First-principles data

RbHoS2 (R-3m, No. 166) by PBEsol+SOC (remark: not the ground state) => total magnetic moment per atom 0.97 μB per atom
zircon ScVO4, point defect Te_{V}, substitution level 1/8 by r2SCAN => net spin magnetic moment per cell 1 μ_B, largest atomic spin magnetic moment 0.160 μ_B
Y6CuBi2 (P31m, No. 157), point defect Cu_{Y}^0 (14-fold site), periodic cell with 27 atoms by r2SCAN => mean radial displacement of the defect's first coordination shell (positive outward) -0.046 angstrom, displacement d_max of the most displaced host atom 0.218 angstrom
Ti4Co7Ge6 (Im-3m, No. 229), point defect W_{Ge}, substitution level 1/12 by r2SCAN => near-Fermi-level density of states (DOS, window half-width ≈ 0.4 eV) 0.572 states/eV per atom
VMo11 (Immm, No. 71) by PBEsol => θD^el 466.4 K
AuSnBi (P3m1, No. 156), (11-20) facet, 8.4 Å thick film by HSE06 => calculated band-gap energy 0.00 eV
TaNbB2 (P4/mmm) by r2SCAN => near-Fermi-level density of states (DOS, window half-width ≈ 0.4 eV) 0.198 states/eV per atom, alloy formation enthalpy from the Fm-3m parent compounds TaB and NbB -0.758 meV atom⁻¹
ordered YInSe0.5S2.5 (Cm, No. 8) by PET-MAD-S 1.6+D3(BJ) (machine-learned potential) => incompressibility 37 GPa
Hf2W10Mo9C21 (P3, No. 143), middle dopant pair by HSE06 (remark: doubtful: it includes the strain energy of another functional's geometry) => defect–defect interaction energy (negative if attractive) 0.206 eV
wolframite-type InNbO4 by r2SCAN+rVV10 (remark: doubtful: it includes the strain energy of another functional's geometry) => formation enthalpy -2.50 eV per atom
WTi2VC4, thin film exposing the (11-20) face, roughly 8 Å in thickness, outermost Ti sites occupied by Hf by LDA => work function 3.87 eV
MnGeCl4 (C2/m, No. 12), freestanding sheet, 1-layer by HSE06 => total magnetic moment per atom 0.83 μB per atom
TiCuAl6 (Cmmm, No. 65), point defect Cu_{Ti}^0, 32-atom supercell, referenced to the pure elements by BEEF-vdW (remark: doubtful: it includes the strain energy of another functional's geometry) => energy of formation 1.60 eV
Ca2Pd2Cu (Immm, No. 71), (100) facet, 8.5 Å thick film by PET-OMAD-S (machine-learned potential) => specific surface energy 1.05 J m⁻²
BaLaCuTe3 (Pnma, No. 62), point defect Se_{Te} (site 2 of 3), 8.33% Se doping by HSE06 => length of lattice vector a 11.78 angstrom, cell parameter along the b axis 4.538 angstrom, c 14.90 angstrom, mean dopant-site bond length (CN = 2) 2.682 angstrom, per-atom volume change ΔV/V0 -2.147 %
ScMnSi (P4/nmm), (100) surface, 7.5 Å film by PBEsol => work function 3.94 eV
Mg6Pt2Ag (P-3m1), (10-11) surface, 3.6 Å film by r2SCAN (remark: doubtful) => near-Fermi-level density of states (DOS, window half-width ≈ 0.2 eV) 0.291 states/eV per atom
B2 VRu, point defect Sr_{V}, substitution level 1/16 by r2SCAN+SOC (remark: doubtful: it includes the strain energy of another functional's geometry) => energy of substitution 3.57 eV
Hf2Zr2VSe10 (C2/m, No. 12) by SOGGA => total magnetic moment per atom 0.08 μB per atom
ordered In0.875Ga0.125Se0.5S0.5 (P3m1, No. 156), point defect I_{S} (site 2 of 4), substitution level 1/12 by PET-OMAD-S+D3(BJ) (machine-learned potential) => energy of substitution 0.88 eV
Hf2Si (P-62m, No. 189) by rev-vdW-DF2 => formation enthalpy -0.73 eV per atom [expt.: Hf2Si (I4/mcm): formation enthalpy -190 kJ/mol (298 K)]
Ti4NiAg (P4/mmm) by MACE-MPA-0 (machine-learned potential) => average volume per atom 16.0 Å3/atom
YPt2Sn (P63/mmc), (10-10) surface, 7.8 Å film by HISS => calculated band-gap energy 0.00 eV
MgIn4Ga4 (I4/mmm, No. 139) by PET-OMat-S (machine-learned potential) (remark: doubtful: it relaxed to a cell whose proportions differ from the given one's by over 8%; without LO-TO splitting) => highest-frequency Γ mode without LO–TO splitting 174 cm⁻¹
TaAu4 (C2/m, No. 12), point defect Cd_{Au} (site 2 of 2), substitution level 1/24 by r2SCAN => length of lattice vector a 8.950 angstrom, cell parameter along the b axis 4.260 angstrom, c 6.298 angstrom, mean dopant-site bond length (CN = 12) 2.930 angstrom, per-atom volume change ΔV/V0 0.618 %
SrZnGa (Imm2), (100) surface, 9.2 Å film by r2SCAN => specific surface energy 0.92 J m⁻²
Rh2Pt (I4/mmm, No. 139), (110) facet, 9.5 Å thick film by HSE06 => near-Fermi-level density of states (DOS, window half-width ≈ 0.2 eV) 1.082 states/eV per atom
YZrIr (P31m, No. 157) by PBEsol => near-Fermi-level density of states (DOS, window half-width ≈ 0.4 eV) 0.924 states/eV per atom
TaMoN (P4/nmm), Pb substituting for Ta, 1 in 8 by HISS => near-Fermi-level density of states (DOS, window half-width ≈ 0.4 eV) 0.235 states/eV per atom
HfV3Al2C2 (P3m1, No. 156), point defect Ti_{V} (site 3 of 3), substitution level 1/12 by r2SCAN => energy of substitution -0.44 eV
Sc2TiSnN (P4/mmm, No. 123), point defect La_{Sc}, substitution level 1/12 by N12 (remark: doubtful: it includes the strain energy of another functional's geometry) => energy of substitution 1.44 eV
Mg5PtZn4 (P4/mmm, No. 123), point defect Pt_{Zn}^0 (8-fold site), 40-atom supercell, referenced to the pure elements by HSE06 (remark: doubtful: it includes the strain energy of another functional's geometry) => energy of formation -2.10 eV